Calculated properties

compound	symmetry	theory	E_form [eV/atom]	measured
Sr4Sb2O	I4mm	r2SCAN	-1.82	-
Si4C4F	P-3m1	r2SCAN+rVV10	-0.68	-
Tl4TiO4	I41/a	r2SCAN+rVV10	-1.55	-
Sn2SrAs2	R-3m	rev-vdW-DF2	-0.60	-
Ca2Ge7O16	P-4b2	HSE06	-2.00	-
HfAlLaBaO6	F-43m	HSEsol	-3.46	-
Ba4SrNiBi2	Pbam	r2SCAN+rVV10	-0.71	-
2H-AlP	-	HSE06	-0.73	AlP (F-43m): formation enthalpy -166.5 kJ/mol (single crystal, 298 K)
ZnCaGeO4	Pnma	r2SCAN	-2.26	-
Zr25O30SeS19	I4	HSE06	-2.84	-
Mo12AlLu6GdO48	P1	r2SCAN	-2.67	-
NbTaTiC3	Imm2	r2SCAN	-0.81	-
AgCu11Cd6Ge5PoTe24	P1	HSEsol	-0.24	-
Bi2Si2O7	C2/m	B3LYP	-2.19	-
Lu7AgGe4O20	P-1	r2SCAN	-2.81	-
RhPtO2	P63/mmc	r2SCAN	-0.72	-
V2B5	C2/m	r2SCAN	-0.63	-
ZnB12N2	R-3m	r2SCAN	-0.31	-
ordered Hg0.5Cd0.5Te0.2S0.8	C2	r2SCAN+rVV10	-0.47	-
InLaSrSeS3	Pnma	r2SCAN+rVV10	-1.88	-
LiUO2(AsO4)·4H2O	P4/n	r2SCAN+D4	-1.67	-
GaCoFe14	Cmmm	r2SCAN	-0.06	-
Zr30KGe8N10Te4	P2/m	r2SCAN	-1.29	-
Zr5Sn4	P63/mcm	r2SCAN	-0.65	-
K2Ba	P63/mmc	r2SCAN+rVV10	0.05	-
Ni3GeSbAs	Cmcm	r2SCAN	-0.25	-
PdCd16Te16	I-43m	r2SCAN	-0.52	-
Hf9Be8Te8	Pmm2	r2SCAN+rVV10	-0.57	-
Al7Ag16GdB8O32	I-4	r2SCAN	-1.85	-
AlCuP4	P21/c	r2SCAN	-0.29	-
ScTaC2	Fd-3m	r2SCAN	-0.82	-
AlAsO4	I41md	r2SCAN+rVV10	-2.23	AlAsO4 (P3121): formation enthalpy -1431.1 kJ/mol, or -2.4721 eV/atom (298.15 K)